Simulation summary

compound & space group & case & functional & remark & VBM depth below vacuum [eV] \\
\hline
(0 1 0)-oriented orthorhombic Ga$_2$SnO$_4$ surface & Ama2 & terminated by 2 Ga over 3 O, from the bulk band edges & hybrid DFT (HSE06) & - & 6.81 \\
(1 1 0)-oriented monoclinic Sr$_2$V$_3$O$_8$ surface & C2/m & terminated by O over O and SrV, from the bulk band edges & r2SCAN+U & - & 4.44 \\
(0 0 1)-oriented monoclinic Ba$_2$W$_3$O$_{10}$ surface & C2/m & terminated by Ba over Ba and O, from the bulk band edges & r2SCAN+U & - & 2.44 \\
(0 0 1)-oriented tetragonal Ag$_2$InGaTe$_4$ surface & I$\bar{4}$ & terminated by half a layer of Te over AgIn, from the bulk band edges & hybrid DFT (HSE06) & - & 4.90 \\
UP2S7 & Fddd & (111) surface, ending in half a plane of S over half a plane of S and S, from the bulk band edges & r2SCAN+rVV10 & - & 6.12 \\
Hf2ZrN4 & Cmcm & (001) surface, ending in half a plane of ZrN over N, from the bulk band edges & DFT (r2SCAN) & - & 5.06 \\
(2 1 1)-oriented orthorhombic DyMoB$_4$ surface & Pbam & terminated by DyMoB$_4$ over DyMoB$_4$, from the bulk band edges & DFT (r2SCAN) & 4f levels left out & 4.20 \\
(0 1 0)-oriented monoclinic SrLaBi$_2$S$_6$ surface & P2$_1$/c & terminated by S over S (out of BiS), Bi (out of BiS) and S, from the bulk band edges & hybrid DFT (HSE06) & - & 5.20 \\
LaTaO4 & Cmc21 & (110) surface, ending in O over La, from the bulk band edges & DFT (r2SCAN) & - & 6.01 \\
(0001)-oriented rhombohedral BaPb$_2$(CO$_3$)$_2$F$_2$ surface & R$\bar{3}$m & terminated by Pb over CO$_3$, from the bulk band edges & r2SCAN+rVV10 & - & 5.53 \\
(0 0 1)-oriented orthorhombic germanium telluride surface & Pnma & terminated by Ge over 2 Te, from the bulk band edges & hybrid DFT (HSE06) & - & 4.43 \\
(1 0 1)-oriented orthorhombic In$_2$TiO$_3$ surface & Pnma & terminated by In over In and O, from the bulk band edges & hybrid DFT (HSE06) & - & 4.77 \\